First-principles data

AlAgBaGe<sub>2</sub> (I-4m2) by r2SCAN meta-GGA => density of states within about 0.4 eV of the Fermi energy 0.306 states/eV per atom
Au<sub>3</sub>Pd<sub>12</sub>Mo (P4/mmm), nickel-on-gold substitution (Ni<sub>Au</sub>) (site 2 of 2), 1 out of 6 by GGA-PBEsol => lattice parameter along the a axis 3.896 Å, c 15.62 Å, average distance from the dopant site to its 12 nearest neighbors 2.737 Å, lattice volume change on a per-atom basis -1.154 %
AlNbZrC (11-20) surface (P-3m1), 8.0 Å thick by r2SCAN meta-GGA => avg. NN distance r<sub>NN</sub> 2.299 Å, distance between the top and bottom atomic planes of the slab 6.593 Å, minimum nearest-neighbour distance 2.085 Å
CoRu<sub>3</sub>Sc<sub>2</sub> (R-3m), gold-on-cobalt substitution (Au<sub>Co</sub>), 1 out of 4 by PBEsol+DMFT => maximum dynamically screened moment of a d shell in the paramagnetic state 0.339 μ_B, maximum short-time (τ = 0) d-shell moment 1.538 μ_B